Task: estimate the r²SCAN result for In$_\text{Mg}$ (site 1 of 3) in CaMg$_{5}$As$_{4}$ (space group P-3m1) (1/35 substitution).
Answer: substitutional energy 1.75 eV

Task: estimate the BEEF-vdW result for the (010) face of Li$_{2}$NbO$_{3}$ (space group C2/m) (thickness t = 8.8 Å).
Answer: VBM depth below vacuum 4.53 eV

Task: estimate the AM05 result for a neutral F interstitial in NaCaYF6 (space group P3) (27-atom cell, from the pure elements) (remark: doubtful: it includes the strain energy of another functional's geometry).
Answer: defect formation enthalpy ΔH$_{f}$ 1.18 eV

Task: estimate the HSE result for the (11-20) surface of Al5P2As2Sb (space group R3m) (8.0 Å film).
Answer: mean nearest-neighbour (NN) spacing 2.398 Å, film thickness measured between the outermost atomic centers 7.284 Å and shortest interatomic distance d$_{min}$ 2.317 Å